compound	symmetry	case	functional	result
CoNiGe (cobalt nickel germanide)	No. 26	(100) slab, 9.4 Å thick layer	HISS	density of states within about 0.2 eV of the Fermi level 0.176 states/eV per atom; spin polarisation near the Fermi level 20.36 %; largest spin moment on one atom 1.862 μB
Rh-Al compound RhAl2	No. 189	(10-10) slab, 6.1 Å thick layer	MVS	density of states within about 0.2 eV of the Fermi level 0.433 states/eV per atom